Within LDA, a sheet of FeCoP2S6 [C2] (2 layers) is found to have an E_vac − E_F of 5.07 eV. Experimentally, TaB (Cmcm) has a work function of 2.89 eV. Within PBE+SOC, the (110) facet of TaB (tantalum monoboride) [Fm-3m] (11.4 Å slab) is found to have an E_vac − E_F of 4.25 eV. Lead on the indium site (Pb_In) (next to 1 S and 3 Se) in a sheet of In2SSe2 (doped with 25% lead) was studied in r2SCAN (remark: doubtful), where its E_vac − E_F equals 5.97 eV. The (110) surface of MoPAs [Cmc21] (12.4 Å film) was studied in r2SCAN, where its E_vac − E_F equals 5.03 eV. Within PBE, the (110) surface of B2 ScAg [Pm-3m] (7.2 Å film) is found to have an E_vac − E_F of 3.55 eV. The (110) facet of Ba2InBi [Amm2] (5.4 Å slab) was studied in PBE, where its E_vac − E_F equals 2.89 eV. As measured, Ti (P63/mmc) has a work function of 4.3 eV (typical literature value). Within PBEsol, the (110) facet of fcc titanium (5.7 Å slab) is found to have an E_vac − E_F of 3.41 eV. The (001) facet of HfPdSi [Pnma] (7.5 Å slab) was studied in PBE, where its E_vac − E_F equals 3.86 eV.